Computed values

At the r²SCAN+rVV10 level, Li$_3$PbTe [#166] shows a ΔE$_f$ of -0.8 eV/atom.
According to DFT-r2SCAN, K$_2$SnSi$_3$O$_9$ [#146] has a ΔE$_f$ of -2.7 eV/atom.
At the r²SCANh level, γ-Na$_2$Ti$_3$Cl$_8$ (nonmagnetic calculation) shows a ΔE$_f$ of -1.9 eV/atom.
At the r²SCAN+rVV10 level, ScAg$_3$GaBi$_3$ [#129] shows a ΔE$_f$ of -0.2 eV/atom.
According to DFT-r2SCAN, Ca$_3$Mg$_2$As$_2$S$_2$ [#164] has a ΔE$_f$ of -1.7 eV/atom.
According to r²SCAN+U, CaNiIn$_2$O$_5$ [#12] has a ΔE$_f$ of -2.1 eV/atom.
According to DFT-r2SCAN, TiMo$_4$Ga$_2$ [#6] has a ΔE$_f$ of -0.3 eV/atom.
At the r²SCAN+U level, Cd$_3$Co$_3$Fe$_2$O$_{12}$ [#230] shows a ΔE$_f$ of -1.2 eV/atom.
At the DFT-r2SCAN level, Hf3In2Ga [P21] shows a ΔE$_f$ of -0.3 eV/atom.
According to r²SCAN+U, Mn2V3O8 [P63] has a ΔE$_f$ of -2.3 eV/atom.
According to DFT-r2SCAN, Sc3In2N5 [P4/nmm] has a ΔE$_f$ of -1.3 eV/atom.
At the DFT-r2SCAN level, YI$_2$ [#139] shows a ΔE$_f$ of -1.3 eV/atom.